{"formula": "GeSiO4", "sg": "Cmmm", "case": "at 16 GPa", "xc": "WC", "volume [Å³ per atom]": 8}
{"formula": "GaSnSb", "sg": "P-3m1", "xc": "optB86b-vdW", "volume [Å³ per atom]": 32}
{"formula": "TiZn3Ga3", "sg": "R-3m", "xc": "PBEsol", "volume [Å³ per atom]": 16}
{"formula": "PbGeS2", "sg": "Amm2", "xc": "r2SCAN+rVV10", "volume [Å³ per atom]": 23}